Computed values

We ran PET-OMat-S (machine-learned potential) on CsB2C6 [#38] (+0.8% uniaxial strain along [010]) and found that its average volume per atom is 15.9 Å³/atom.
When T′-lanthanum cuprate (+1.5% shear strain between [100] and [001]) is calculated with PBEsol (remark: doubtful), the DOS within ~0.2 eV of EF is 0.132 states/eV per atom.